DFT results

EuSc2Se4 (Pnma)
functional: r²SCAN
first-neighbor distance r(Sc–Se): 2.67 Å
first-neighbor distance r(Eu–Se): 3.10 Å

tetragonal Al₅CrSc (P4/mmm)
functional: r²SCAN
first-neighbor distance r(Cr–Al): 2.55 Å
NN Al–Al separation: 2.75 Å
first-neighbor distance r(Sc–Al): 2.89 Å

K6Zn3F14 (P3)
functional: r²SCAN
first-neighbor distance r(Zn–F): 1.87 Å
first-neighbor distance r(K–F): 2.58 Å

tetragonal BiSc₅Zn₂ (I4/mcm)
functional: r²SCAN
first-neighbor distance r(Sc–Zn): 2.81 Å
first-neighbor distance r(Sc–Bi): 3.04 Å